r²SCAN run on AlTaO₄ (space group P2/c) finished: E − E(Pnc2) = -31.42 meV atom⁻¹
LDA+U run on VOF₃ (space group P2₁/c) (remark: doubtful: it includes the strain energy of another functional's geometry) finished: E − E(Pnc2) = -80.48 meV atom⁻¹